hexagonal Ba₃Te₂O₉ (P6₃/mmc, No. 194)
functional: r2SCAN
bulk elastic modulus: 76 GPa

tetragonal Mg₂AuGa₈ (P4/mmm, No. 123)
functional: r2SCAN
bulk elastic modulus: 62 GPa